Relaxed structures from a DFT study of C on As's site at the As core of the 30° Shockley partial in AlAs (F-43m)

They can include metastable forms and reference structures, such as a clean host or a free molecule. Learned potentials proposed many of the starting structures, and made any amorphous part.

The defect in the dipole's cell (Al288As287C, charge -2, net moment 1 μB), relaxed in r2SCAN:
576
Lattice="21.4726 -19.6914 0.9582 20.3661 19.6914 -0.876 0 0 16.0645" pbc="T T T"
As 12.513 9.414 -0.378
Al 14.849 10.224 -0.255
Al 28.785 10.27 -0.312
As 17.194 6.096 -0.207
As 24.188 6.136 -0.177
Al 19.517 6.927 -0.174
Al 26.501 6.959 -0.232
As 19.507 9.393 -0.187
As 26.479 9.418 -0.234
Al 21.829 10.217 -0.181
As 14.877 12.69 -0.228
Al 17.21 13.508 -0.152
Al 24.156 13.502 -0.173
Al 24.25 3.677 -0.121
As 21.838 12.679 -0.144
As 17.274 15.969 -0.062
As 24.183 15.961 -0.095
Al 14.816 0.248 0.035
Al 22.054 0.398 0.023
Al 19.608 16.806 -0.037
C 12.966 -0.458 0.113
Al 26.902 -2.864 0.221
Al 13.014 -2.471 0.239
As 29.342 -6.956 0.383
As 31.691 -3.598 0.37
Al 10.783 -6.224 0.46
Al 31.671 -6.085 0.473
As 10.877 -3.81 0.461
As 8.436 -6.976 0.596
Al 6.126 -2.897 0.72
Al 34.047 -2.819 0.827
As 6.192 -0.427 0.876
Al 3.945 0.437 0.97
As 41.263 -0.421 1.071
Al 38.97 0.415 1.133
As 34.21 -0.373 1.227
As 4.248 2.886 1.212
Al 6.621 3.67 1.282
As 6.662 6.138 1.379
Al 34.543 3.755 1.478
As 34.584 6.203 1.514
As 11.466 2.719 1.63
As 32.235 3.024 1.635
Al 9.015 6.915 1.551
Al 11.348 10.259 1.608
Al 11.993 0.239 1.707
As 13.704 6.125 1.704
Al 29.954 7.019 1.656
As 29.942 9.464 1.676
As 9.673 -0.613 1.761
Al 13.749 3.655 1.76
Al 27.718 3.686 1.826
As 20.701 6.128 1.839
As 27.662 6.148 1.769
Al 16.031 6.939 1.785
Al 23.018 6.947 1.83
As 16.022 9.405 1.764
As 22.995 9.405 1.822
Al 18.348 10.223 1.819
Al 25.311 10.225 1.782
As 25.31 12.68 1.816
As 30.076 -0.429 1.917
As 18.443 2.853 1.884
As 25.415 2.859 1.892
Al 20.758 3.668 1.897
As 18.367 12.686 1.856
Al 20.691 13.509 1.874
Al 23.067 16.805 1.939
As 16.235 -0.414 2.015
As 23.244 -0.421 2.035
Al 18.54 0.397 2.012
Al 25.549 0.401 2.002
As 20.743 15.97 1.961
As 18.756 -16.812 2.21
Al 21.075 -15.984 2.173
As 21.143 -13.522 2.249
Al 21.133 -6.145 2.249
As 21.072 -3.689 2.177
As 14.101 -3.629 2.209
Al 16.408 -2.856 2.202
Al 23.387 -2.876 2.18
Al 16.525 -12.677 2.308
Al 23.469 -12.707 2.259
As 16.527 -10.222 2.33
As 23.491 -10.245 2.284
Al 18.842 -9.412 2.284
Al 25.821 -9.434 2.329
As 18.818 -6.957 2.265
As 25.811 -6.971 2.297
Al 14.166 -6.09 2.311
As 28.095 -3.692 2.27
Al 30.418 -2.831 2.306
Al 32.209 0.67 2.302
Al 28.14 -6.152 2.367
Al 9.597 -3.01 2.375
As 30.5 -10.289 2.468
Al 11.9 -9.437 2.455
As 11.892 -6.997 2.479
As 32.84 -6.948 2.513
Al 7.256 -6.189 2.615
Al 35.184 -6.16 2.728
As 7.274 -3.746 2.678
As 35.24 -3.697 2.817
Al 7.561 0.392 2.768
Al 37.595 -2.885 2.913
As 2.834 -0.421 2.97
Al 0.549 0.421 3.031
As 37.815 -0.428 3.121
Al 35.514 0.376 3.219
As 7.84 2.813 3.275
As 35.663 2.859 3.446
Al 33.431 7.011 3.541
Al 10.234 3.53 3.578
As 10.196 6.036 3.575
As 12.514 9.409 3.638
Al 31.14 3.831 3.675
As 31.101 6.264 3.662
Al 12.513 6.926 3.689
Al 28.781 10.259 3.7
As 14.946 2.848 3.818
As 28.884 2.862 3.823
As 17.212 6.131 3.809
As 24.187 6.135 3.836
Al 19.534 6.946 3.842
Al 26.499 6.962 3.781
As 19.517 9.408 3.829
As 26.473 9.418 3.781
Al 14.848 10.228 3.761
Al 21.839 10.228 3.835
As 14.87 12.697 3.79
Al 24.173 13.515 3.841
As 21.937 2.856 3.915
Al 17.263 3.668 3.875
Al 24.244 3.675 3.891
As 21.852 12.69 3.87
Al 17.205 13.51 3.867
As 24.226 15.977 3.915
As 12.793 -0.428 4.027
As 19.75 -0.415 4.028
As 26.682 -0.422 4.043
Al 15.101 0.385 4.035
Al 22.056 0.398 4.023
Al 28.985 0.383 3.962
As 17.262 15.972 3.963
Al 19.597 16.806 3.983
As 22.225 -16.808 4.173
Al 17.599 -15.988 4.233
Al 24.564 -15.986 4.185
As 17.593 -3.688 4.204
As 24.57 -3.697 4.212
Al 19.893 -2.868 4.172
Al 26.892 -2.871 4.245
As 17.666 -13.522 4.301
As 24.631 -13.523 4.268
Al 19.983 -12.701 4.265
Al 26.971 -12.719 4.336
As 19.999 -10.24 4.291
As 26.999 -10.249 4.349
Al 15.365 -9.392 4.341
Al 22.321 -9.425 4.289
As 22.304 -6.966 4.266
As 15.334 -6.935 4.315
Al 24.628 -6.155 4.291
Al 17.649 -6.139 4.272
Al 12.982 -2.867 4.253
As 13.066 -10.239 4.441
As 29.346 -6.955 4.399
As 31.705 -3.59 4.382
Al 29.338 -9.436 4.453
Al 10.709 -6.147 4.473
Al 31.675 -6.082 4.488
As 10.68 -3.688 4.466
As 8.404 -6.986 4.611
Al 6.187 -2.884 4.729
Al 34.083 -2.85 4.831
As 6.404 -0.42 4.819
Al 4.087 0.411 4.939
Al 32.277 0.67 4.892
As 41.218 -0.42 5.1
Al 38.922 0.417 5.17
As 4.274 2.871 5.217
As 34.416 -0.441 5.263
Al 6.639 3.653 5.286
As 6.673 6.126 5.381
Al 34.565 3.761 5.477
As 34.591 6.209 5.53
Al 9.024 6.901 5.556
Al 11.349 10.257 5.623
As 11.425 2.797 5.687
As 32.277 3.002 5.654
As 13.703 6.122 5.725
Al 29.947 7.026 5.687
As 29.935 9.467 5.698
Al 13.752 3.651 5.799
Al 27.707 3.689 5.816
As 27.656 6.149 5.782
Al 16.032 6.944 5.803
Al 23.023 6.948 5.846
As 16.022 9.409 5.779
As 22.995 9.406 5.839
Al 18.351 10.225 5.834
Al 25.31 10.223 5.8
As 25.304 12.677 5.838
As 18.456 2.861 5.902
As 25.405 2.859 5.904
Al 20.769 3.673 5.916
As 20.707 6.133 5.857
As 18.372 12.687 5.869
Al 20.697 13.512 5.886
Al 23.082 16.812 5.942
As 30.269 -0.363 5.96
Al 18.599 0.404 6.034
Al 25.512 0.4 6.028
As 20.756 15.973 5.968
As 16.306 -0.416 6.054
As 23.213 -0.424 6.055
Al 11.659 0.366 6.086
As 18.745 -16.81 6.228
Al 21.069 -15.984 6.191
As 21.066 -3.689 6.195
Al 16.422 -2.87 6.203
Al 23.38 -2.877 6.198
As 21.14 -13.522 6.266
Al 16.528 -12.67 6.321
Al 23.468 -12.702 6.276
As 16.524 -10.214 6.344
As 23.492 -10.24 6.3
Al 18.84 -9.412 6.303
Al 25.825 -9.429 6.346
As 18.813 -6.957 6.284
As 25.819 -6.964 6.314
Al 14.177 -6.145 6.341
Al 21.128 -6.145 6.266
As 14.126 -3.696 6.274
As 28.12 -3.672 6.284
Al 30.448 -2.795 6.318
As 11.879 -6.995 6.45
Al 28.151 -6.139 6.383
As 30.504 -10.301 6.479
Al 11.892 -9.435 6.452
As 32.838 -6.95 6.53
Al 7.247 -6.192 6.643
Al 9.564 -2.965 6.562
As 7.254 -3.753 6.722
Al 35.181 -6.16 6.754
As 35.228 -3.696 6.858
Al 37.581 -2.878 6.94
As 9.609 -0.587 6.93
As 2.88 -0.413 6.93
Al 7.444 0.403 6.942
Al 0.585 0.419 7.01
As 37.767 -0.417 7.176
Al 35.467 0.438 7.305
As 7.798 2.839 7.316
As 35.662 2.898 7.473
Al 10.187 3.568 7.639
As 10.184 6.062 7.609
Al 33.424 7.012 7.555
Al 31.117 3.764 7.666
As 31.108 6.214 7.668
Al 12.511 6.929 7.71
As 12.515 9.412 7.656
Al 28.771 10.254 7.72
As 14.959 2.854 7.844
As 28.848 2.885 7.83
As 17.215 6.138 7.826
Al 26.496 6.952 7.801
As 19.516 9.41 7.846
As 26.467 9.408 7.799
Al 14.85 10.226 7.778
As 14.879 12.692 7.804
Al 29.016 0.434 7.912
As 21.94 2.855 7.937
Al 17.273 3.677 7.893
Al 24.249 3.675 7.911
As 24.185 6.133 7.856
Al 19.537 6.95 7.859
Al 21.837 10.228 7.851
As 21.843 12.688 7.888
Al 17.213 13.51 7.88
Al 24.161 13.512 7.858
As 24.198 15.969 7.936
As 26.712 -0.413 8.03
As 17.279 15.971 7.97
Al 19.615 16.807 7.994
As 12.917 -0.431 8.124
As 19.751 -0.415 8.073
Al 15.179 0.398 8.068
Al 22.055 0.398 8.056
As 22.235 -16.81 8.181
Al 24.575 -15.991 8.19
As 17.582 -3.686 8.225
As 24.576 -3.69 8.224
Al 19.889 -2.869 8.193
Al 17.606 -15.977 8.255
As 17.666 -13.511 8.319
As 24.637 -13.528 8.276
Al 19.985 -12.698 8.282
Al 26.98 -12.731 8.345
As 20.001 -10.238 8.307
Al 22.322 -9.422 8.305
As 22.305 -6.962 8.281
Al 17.643 -6.14 8.292
Al 24.63 -6.15 8.305
Al 12.979 -2.887 8.295
Al 26.9 -2.864 8.253
As 27.001 -10.259 8.362
Al 15.36 -9.408 8.367
As 15.331 -6.955 8.355
As 29.345 -6.965 8.415
As 31.691 -3.6 8.402
As 13.048 -10.227 8.457
Al 29.34 -9.449 8.467
Al 10.741 -6.248 8.498
Al 31.671 -6.088 8.506
As 10.738 -3.841 8.504
As 8.405 -7 8.629
Al 6.142 -2.873 8.755
Al 34.047 -2.82 8.86
As 6.224 -0.409 8.915
Al 3.97 0.427 8.991
As 41.279 -0.42 9.101
Al 38.981 0.414 9.164
As 4.25 2.881 9.244
As 34.21 -0.374 9.259
Al 6.622 3.664 9.321
As 6.664 6.134 9.411
Al 34.543 3.756 9.509
As 34.583 6.205 9.545
Al 9.018 6.902 9.595
Al 11.349 10.256 9.642
As 11.439 2.796 9.716
As 32.235 3.024 9.667
As 13.705 6.126 9.743
Al 29.952 7.016 9.69
As 29.937 9.459 9.708
Al 13.755 3.656 9.826
As 27.66 6.145 9.803
Al 16.032 6.945 9.822
As 16.022 9.41 9.799
Al 25.308 10.223 9.816
As 30.075 -0.429 9.948
As 18.45 2.859 9.923
As 25.413 2.858 9.925
Al 20.764 3.673 9.934
Al 27.717 3.684 9.859
As 20.704 6.132 9.874
Al 23.02 6.947 9.864
As 22.993 9.405 9.856
Al 18.35 10.227 9.853
As 18.369 12.689 9.89
As 25.302 12.676 9.851
Al 20.694 13.512 9.907
As 9.544 -0.599 10.027
Al 25.545 0.4 10.036
As 20.75 15.973 9.994
Al 23.076 16.809 9.97
As 16.291 -0.414 10.122
As 23.236 -0.421 10.075
Al 11.726 0.366 10.144
Al 18.587 0.403 10.08
As 18.76 -16.811 10.24
Al 21.08 -15.986 10.203
As 21.071 -3.687 10.211
Al 16.42 -2.867 10.233
Al 23.386 -2.875 10.213
As 21.145 -13.524 10.279
Al 16.523 -12.673 10.343
Al 23.472 -12.709 10.288
As 23.492 -10.246 10.314
Al 18.839 -9.412 10.318
As 18.814 -6.957 10.3
As 25.811 -6.973 10.327
Al 21.13 -6.144 10.282
As 14.122 -3.69 10.319
As 28.095 -3.693 10.301
Al 30.417 -2.832 10.337
Al 32.208 0.67 10.333
As 16.522 -10.215 10.37
Al 25.822 -9.436 10.358
Al 28.141 -6.154 10.396
Al 14.172 -6.141 10.377
As 30.503 -10.299 10.504
Al 11.892 -9.433 10.492
As 11.876 -6.992 10.52
As 32.841 -6.951 10.546
Al 9.564 -2.959 10.488
Al 7.245 -6.193 10.653
As 7.258 -3.753 10.722
Al 35.185 -6.162 10.761
As 35.241 -3.698 10.849
Al 37.597 -2.885 10.944
Al 7.531 0.392 10.901
As 2.858 -0.418 11.007
As 37.819 -0.429 11.149
Al 0.567 0.418 11.065
Al 35.517 0.376 11.249
As 7.821 2.827 11.332
As 35.664 2.859 11.476
As 10.19 6.032 11.639
Al 33.431 7.011 11.573
Al 10.218 3.521 11.694
Al 31.14 3.83 11.707
As 31.101 6.264 11.695
Al 12.508 6.921 11.731
As 12.513 9.406 11.673
Al 28.781 10.255 11.734
As 17.208 6.127 11.844
Al 26.498 6.961 11.815
As 26.472 9.416 11.814
Al 14.846 10.225 11.797
As 14.87 12.695 11.824
As 14.937 2.84 11.872
As 28.884 2.862 11.856
Al 17.255 3.663 11.914
Al 24.244 3.674 11.926
As 24.187 6.134 11.871
Al 19.53 6.943 11.876
As 19.515 9.405 11.862
Al 21.836 10.226 11.868
As 21.849 12.688 11.905
Al 17.204 13.509 11.9
Al 24.169 13.513 11.876
Al 28.986 0.383 11.993
As 21.937 2.855 11.952
As 17.262 15.971 11.995
As 24.219 15.975 11.955
Al 19.597 16.805 12.014
As 19.752 -0.415 12.103
As 26.683 -0.423 12.075
Al 15.087 0.377 12.125
Al 22.057 0.398 12.072
As 22.227 -16.81 12.205
Al 24.564 -15.988 12.215
As 17.594 -3.687 12.241
As 24.571 -3.698 12.243
Al 19.895 -2.869 12.21
Al 17.601 -15.989 12.263
As 17.667 -13.522 12.332
As 24.632 -13.524 12.299
Al 19.985 -12.702 12.295
As 20 -10.241 12.322
Al 22.322 -9.426 12.319
As 22.304 -6.967 12.297
Al 24.629 -6.156 12.321
Al 17.648 -6.138 12.31
Al 12.974 -2.865 12.339
Al 26.893 -2.871 12.276
As 12.775 -0.424 12.295
Al 26.971 -12.717 12.365
As 26.998 -10.247 12.379
Al 15.364 -9.39 12.391
As 29.346 -6.954 12.429
As 15.333 -6.932 12.39
As 31.705 -3.589 12.413
As 13.066 -10.239 12.472
Al 29.337 -9.435 12.483
Al 10.703 -6.141 12.528
Al 31.675 -6.081 12.519
As 8.402 -6.991 12.644
As 10.667 -3.68 12.551
Al 6.179 -2.893 12.77
Al 34.084 -2.85 12.862
As 6.383 -0.43 12.925
Al 32.277 0.669 12.922
Al 4.076 0.414 13.007
As 41.221 -0.42 13.13
Al 38.925 0.415 13.199
As 34.417 -0.441 13.292
As 4.265 2.875 13.256
Al 6.624 3.673 13.322
As 6.665 6.142 13.42
Al 34.566 3.759 13.508
As 34.593 6.207 13.56
Al 9.016 6.919 13.598
As 32.278 3.001 13.686
Al 29.948 7.027 13.721
As 29.94 9.469 13.731
Al 11.348 10.261 13.655
As 11.433 2.651 13.782
Al 27.709 3.69 13.849
As 13.691 6.1 13.76
As 27.658 6.151 13.815
Al 16.019 6.926 13.839
As 16.017 9.396 13.813
Al 25.309 10.219 13.834
As 18.446 2.852 13.937
As 25.408 2.859 13.937
Al 13.713 3.621 13.858
As 20.702 6.126 13.89
Al 23.018 6.944 13.88
As 22.992 9.401 13.872
Al 18.344 10.217 13.868
As 18.367 12.681 13.902
As 25.302 12.672 13.872
Al 20.692 13.507 13.92
As 30.271 -0.363 13.992
Al 20.76 3.667 13.951
As 20.747 15.969 14.002
Al 23.07 16.809 13.978
As 23.222 -0.425 14.094
Al 18.551 0.398 14.098
Al 25.518 0.401 14.063
Al 21.068 -15.984 14.221
As 21.069 -3.691 14.23
Al 16.413 -2.856 14.232
Al 23.383 -2.878 14.232
As 16.247 -0.41 14.157
As 18.745 -16.812 14.258
As 21.14 -13.522 14.297
Al 23.467 -12.702 14.306
As 23.493 -10.24 14.331
Al 18.843 -9.411 14.335
As 18.817 -6.957 14.318
As 25.819 -6.963 14.344
Al 21.132 -6.146 14.298
As 28.121 -3.67 14.314
Al 30.448 -2.795 14.35
Al 16.53 -12.674 14.354
As 16.529 -10.219 14.383
Al 25.824 -9.428 14.377
Al 14.166 -6.092 14.408
Al 28.151 -6.137 14.413
As 14.108 -3.631 14.372
As 30.5 -10.287 14.514
Al 11.899 -9.439 14.486
As 11.891 -7 14.483
As 32.837 -6.947 14.562
Al 11.909 0.215 14.601
Al 7.249 -6.206 14.678
Al 9.561 -3.005 14.677
Al 35.18 -6.159 14.786
As 7.247 -3.767 14.762
As 35.227 -3.695 14.89
Al 37.58 -2.877 14.971
As 2.859 -0.415 14.98
Al 0.569 0.42 15.049
Al 7.418 0.434 15.016
As 37.765 -0.417 15.205
As 9.598 -0.606 15.304
Al 35.465 0.437 15.335
As 7.804 2.861 15.344
As 35.662 2.897 15.505
As 10.182 6.067 15.638
Al 33.427 7.008 15.586
Al 10.219 3.574 15.664
Al 31.118 3.764 15.698
As 31.111 6.215 15.701
Al 12.508 6.932 15.738
Al 29.02 0.435 15.945
As 14.914 2.761 15.872
As 28.851 2.886 15.862
Al 17.226 3.621 15.923
As 21.941 2.855 15.968
As 19.752 -0.419 16.104
As 26.719 -0.413 16.063
As 22.228 -16.809 16.216
Al 24.566 -15.986 16.225
Al 19.885 -2.873 16.224
Al 17.606 -15.98 16.287
As 24.631 -13.524 16.311
Al 19.986 -12.699 16.314
As 20.003 -10.239 16.339
Al 22.324 -9.423 16.337
As 22.308 -6.964 16.313
Al 24.632 -6.151 16.337
Al 17.647 -6.131 16.323
As 17.58 -3.681 16.256
As 24.579 -3.692 16.257
As 17.668 -13.516 16.351
Al 26.972 -12.723 16.381
As 26.998 -10.252 16.397
Al 15.361 -9.403 16.398
As 15.337 -6.949 16.386
As 13.054 -10.233 16.488
Al 29.335 -9.437 16.499
